Computed values

transition-state theory on rev-vdW-DF2//r²SCAN+rVV10 gives the reaction [C2H3O2]* + Hf(NMe2)4 → NMe2* + [C2H3O2]Hf(NMe2)3 (Hf(NMe2)4 = tetrakis(dimethylamido)hafnium) at a full inhibitor layer of acetic acid (bound by AcOH + OH* → C2H3O2* + H2O; 0.7 per nm²) on methylated amorphous SiO2 (a model of SiOCH), with 2.8 Si-CH3 and 1.4 OH per nm² (1.45 nm² cell, gas at 10 Pa) (remark: not checked against measurements; a higher saddle may lie on the way; an unconfirmed saddle; one patch of a glass that a learned potential made; the slab may have a lower form; with estimated vibrations) a log10 of the first-order rate constant for reaction of the adsorbed species, in s⁻¹, at 250 °C of -1.8.
transition-state theory on HSE06-D3(BJ)//r²SCAN+rVV10 gives the reaction N-H* + Ru(tmm)(CO)3 → N-Ru(CO)3(tmm·H)* (Ru(tmm)(CO)3 = tricarbonyl(trimethylenemethane)ruthenium) at a full inhibitor layer of benzoic acid (bound by PhCOOH + NH2* → C7H5O2* + NH3; 4.3 per nm²), less one molecule per cell, on amorphous Si₃N₄ with 4.3 NH₂ and 4.3 NH per 100 Å² of surface (10 Pa gas pressure, 1.16 nm² cell) (remark: not checked against measurements; from a constrained structure, not a true saddle; its edge-sharing tetrahedra may be unusually reactive; one patch of a glass that a learned potential made; the slab has a lower form; the true top may be higher; with estimated vibrations) a log10 of the first-order rate constant for reaction of the adsorbed species, in s⁻¹, at 250 °C of -15.9.
transition-state theory on optB88-vdW//r²SCAN+rVV10 predicts that the reaction HfCl4 → HfCl3* + Cl* at a full inhibitor layer of butyl(dimethylamino)dimethylsilane (bound by SiMe2(nBu)(NMe2) → SiC8H20N* + ½ H2; 2.0 per nm²), less one molecule per cell, on W (110), bare (10 Pa gas pressure, 1.48 nm² cell) (remark: not checked against measurements; from a constrained structure, not a true saddle; the rate leaves out the wait in a deeper state, so may be far too fast; the top may be a constrained point on the way into the layer; with estimated vibrations) has a log10 of the first-order rate constant for reaction of the adsorbed species, in s⁻¹, at 250 °C of 10.5.
transition-state theory on rev-vdW-DF2//r²SCAN+rVV10 gives the reaction [C4H4N]* + MoO2Cl2 → Cl* + [C4H4N]MoO2Cl at a full inhibitor layer of pyrrole (bound by pyrrole + OH* → C4H4N* + H2O; 2.7 per nm²) on non-crystalline Al₂O₃ with 7.2 surface OH groups per square nanometer (10 Pa gas pressure, 1.11 nm² cell) (remark: not checked against measurements; one patch of a glass that a learned potential made; the slab has a lower form; with estimated vibrations) a log10 of the first-order rate constant for reaction of the adsorbed species, in s⁻¹, at 400 °C of 2.2.
transition-state theory on optB88-vdW//r²SCAN+rVV10 predicts that the reaction HfCp2Cl2 → Hf(C5H5)2Cl* + Cl* (HfCp2Cl2 = dichlorobis(cyclopentadienyl)hafnium) at a full inhibitor layer of butanethiol (bound by BuSH → C4H9S* + ½ H2; 5.7 per nm²), less one molecule per cell, on Ru (0001), bare (10 Pa gas pressure, 1.57 nm² cell) (remark: not checked against measurements; its electronic state is in doubt; with estimated vibrations) has a log10 of the first-order rate constant for reaction of the adsorbed species, in s⁻¹, at 250 °C of -10.7.
transition-state theory on ωB97M-V//r²SCAN+rVV10 gives the reaction O-H* + HfCpCl3 → O-Hf(C5H5)Cl2* + HCl (HfCpCl3 = trichloro(cyclopentadienyl)hafnium) on non-crystalline HfO₂ with 6.7 surface OH groups per square nanometer (10 Pa gas pressure, 1.19 nm² cell) (remark: r2SCAN+rVV10 missed its lab check on sticking probabilities; from a constrained structure, not a true saddle; one patch of a glass that a learned potential made; with estimated vibrations) a log10 of the first-order rate constant for reaction of the adsorbed species, in s⁻¹, at 250 °C of -0.3.